DFT results

[r²SCAN] trigonal Sc₂GeSe [P3m1, No. 156], at the lattice parameters of Sc₂GeTe: density of electronic states g(E) within roughly 0.2 eV on either side of the Fermi level = 0.514 states/eV per atom
[HSEsol+SOC] orthorhombic Ta₅Sc [Cmmm, No. 65], external pressure of 1 GPa: density of electronic states g(E) within roughly 0.2 eV on either side of the Fermi level = 0.965 states/eV per atom
[WC] tetragonal PbGe₃ [P4̄m2, No. 115], -0.5% (110) biaxial strain: density of electronic states g(E) within roughly 0.2 eV on either side of the Fermi level = 0.115 states/eV per atom
[BEEF-vdW] orthorhombic Y₅As₄Te [Immm, No. 71]: density of electronic states g(E) within roughly 0.2 eV on either side of the Fermi level = 0.198 states/eV per atom
[GGA-PBEsol] UFe4Si4 [I4/m] (remark: not the ground state; doubtful): density of electronic states g(E) within roughly 0.2 eV on either side of the Fermi level = 1.188 states/eV per atom, highest spin magnetic moment among all atomic sites = 1.544 μB
[r²SCAN] tetragonal Pd₅MnLi₄ [P4/mmm, No. 123] (remark: not the ground state; doubtful: two programs disagree under PBEsol): density of electronic states g(E) within roughly 0.2 eV on either side of the Fermi level = 0.248 states/eV per atom, highest spin magnetic moment among all atomic sites = 4.218 μB
[SCAN] orthorhombic NiZrSi₂ [Pmn2₁, No. 31]: density of electronic states g(E) within roughly 0.2 eV on either side of the Fermi level = 0.272 states/eV per atom
[BEEF-vdW] Nb4Ru5Ag [C2/m]: density of electronic states g(E) within roughly 0.2 eV on either side of the Fermi level = 0.643 states/eV per atom
[GGA-PBEsol] CuIn8 [I4/mmm], at 2 GPa: density of electronic states g(E) within roughly 0.2 eV on either side of the Fermi level = 0.402 states/eV per atom
[GGA-PBEsol] cubic ZnAuZr₆ [Pm3̄, No. 200]: density of electronic states g(E) within roughly 0.2 eV on either side of the Fermi level = 1.077 states/eV per atom
[LDA] YScTi4Co2 [Pm] (remark: doubtful: the average over energy may be far from the value at the Fermi level itself, and can even change the other way): density of electronic states g(E) within roughly 0.2 eV on either side of the Fermi level = 1.314 states/eV per atom
[rVV10] Nb2PtNiCu2Al2 [P-4m2]: density of electronic states g(E) within roughly 0.2 eV on either side of the Fermi level = 0.584 states/eV per atom
[r²SCAN] tetragonal AuAgNi₆ [P4/mmm, No. 123], spin polarization neglected: density of electronic states g(E) within roughly 0.2 eV on either side of the Fermi level = 2.228 states/eV per atom, E − E(FM start) = 84.90 meV per Ni atom
[r²SCAN] cubic PdGe [F4̄3m, No. 216]: density of electronic states g(E) within roughly 0.2 eV on either side of the Fermi level = 0.450 states/eV per atom, Fermi velocity averaged over the Fermi surface = 9.511 10⁵ m/s, total-energy difference E − E_Pnma = 467.4 meV atom⁻¹
[HSE] tetragonal PdZrSc₂ [P4/mmm, No. 123]: density of electronic states g(E) within roughly 0.2 eV on either side of the Fermi level = 0.731 states/eV per atom, Fermi velocity averaged over the Fermi surface = 4.143 10⁵ m/s
[GGA-PBEsol] monoclinic Sn₂Hg₃Se₂Te₃ [C2/m, No. 12]: density of electronic states g(E) within roughly 0.2 eV on either side of the Fermi level = 0.341 states/eV per atom, isotropic shear modulus μ (Hill approximation) = 18.33 GPa, VRH-averaged elastic modulus E = 49.42 GPa, ν_VRH = 0.348, longitudinal wave velocity of the polycrystalline aggregate = 3.023 km s⁻¹, transverse elastic wave velocity in the polycrystal = 1.460 km s⁻¹
[r²SCAN] rhombohedral GaAu₂RhSc₄ [R3̄m, No. 166], external pressure of 1.5 GPa: density of electronic states g(E) within roughly 0.2 eV on either side of the Fermi level = 0.584 states/eV per atom
[r2SCAN+D3(BJ)] Nb2CS2 [R-3m], +1.6% uniaxial strain along [11-20], other dimensions held: density of electronic states g(E) within roughly 0.2 eV on either side of the Fermi level = 0.315 states/eV per atom, E_strain = 3.361 meV atom⁻¹, axial stress under uniaxial loading (tensile positive) = 4.339 GPa
[OFR2] MgSc2Ge2 [P4/mbm]: density of electronic states g(E) within roughly 0.2 eV on either side of the Fermi level = 0.302 states/eV per atom
[GGA-PBEsol] hexagonal ordered Hf₂Sc₀.₅Ga₀.₅N [P6̄m2, No. 187], [11̄00] axis strained by +2%, remaining dimensions unchanged: density of electronic states g(E) within roughly 0.2 eV on either side of the Fermi level = 0.560 states/eV per atom, E_strain = 5.313 meV atom⁻¹, axial stress under uniaxial loading (tensile positive) = 5.296 GPa
[MS0] tetragonal Al₄SnRhSc [P4/mmm, No. 123], at the lattice parameters of ScRhGaAl₄: density of electronic states g(E) within roughly 0.2 eV on either side of the Fermi level = 0.318 states/eV per atom
[LDA] hexagonal Ga₂CdSiO₆ [P6̄m2, No. 187], at the lattice parameters of ZnGa₂SiO₆: density of electronic states g(E) within roughly 0.2 eV on either side of the Fermi level = 0.077 states/eV per atom
[optB88-vdW] hexagonal PtSr₃ [P6₃22, No. 182] (remark: doubtful: the average over energy may be far from the value at the Fermi level itself, and can even change the other way): density of electronic states g(E) within roughly 0.2 eV on either side of the Fermi level = 0.534 states/eV per atom
[LDA] tetragonal BiLi₃Se₄ [I4/mmm, No. 139]: density of electronic states g(E) within roughly 0.2 eV on either side of the Fermi level = 0.890 states/eV per atom